DFT results

Crystal	Space group	System	Theory	Mean surface energy γ [J m-2]	Average isotropic surface stress (positive = tensile) [N/m]
Ti3Fe2Ga3(10-10) surface	P-62m	Ga termination above Fe and, on the other side, TiGa termination above Ga	r2SCAN	1.65	1.7
Li2AgGe(10-11) surface	R-3m	half a plane of Li termination above Li, Ag and Ge and, on the other side, half a plane of Li termination above Ag and Ag	r2SCAN	0.94	0.3